Computed values

low-density amorphous structure of InGaZnO₄ at 4.75 grams per cubic centimetre, O atom (of a hydroxyl; neighbours Ga at 1.89 Å (which has 4 O), In at 2.17 Å (5 O); H at 0.977 Å; 0.98 Å from the defect) at interstitial H (charge +1; as a hydroxyl; nearest metals Ga at 2.5 Å, Ga at 2.7 Å, In at 2.8 Å, Ga at 3.3 Å and Ga at 3.9 Å), spectrum broadened by 1 eV, photon energies calibrated using the experimental ZnO peak / r2SCAN with half a core hole (remark: not checked against measurements; a learned potential made the glass; includes a lasting rearrangement of the glass) / O K-edge XAS peak cross-section (1st of 2 peaks): 1.23 Mb / O K-edge absorption cross section at the 2nd of 2 peaks: 0.52 Mb